DFT results

## hydrogenated amorphous silicon carbonitride (SiCN:H) with 39% H (modelled as Si36N22C28H54), reaction Si-N + HF → Si-F + H-N of one molecule with one Si-N bond, at one 1.77 Å bond picked as typical, with the attacked Si bonded to 1 N and 3 C, and the leaving N to 3 Si at angles of 113° and 119° to the bond, with the molecule beside it, before it reacts
r2SCAN+rVV10 results
remark: the glass is a bond-switching model
Bader charge on the attacked Si atom: 2.85 e
Bader charge on the leaving N atom: -2.28 e
AIM charge on the fluorine atom from the reactant molecule: -0.80 e
QTAIM charge of the transferred H atom: 0.70 e